Simulation summary

Crystal & Case & Functional & Remark & Initial-state O 1s binding energy relative to the average for oxygen in the defect-free film [eV] & O 1s binding energy shift in the initial-state approximation, relative to the same atom without the defect [eV] \\
\hline
amorphous InGaZnO4 of low density (5.24 g/cm³) & O atom (bonded to 2 In and 1 Ga; 1.78 Å from the defect) at interstitial H (charge +1; as a hydroxyl; nearest metals In at 2.6 Å, In at 2.6 Å, In at 2.9 Å, Ga at 3.1 Å and In at 3.1 Å) & r2SCAN meta-GGA & not checked against measurements; a learned potential made the glass; without the cell's charged background, about 0.2 eV higher per unit of positive charge; with the core hole its sign may differ & 0.17 & 0.30 \\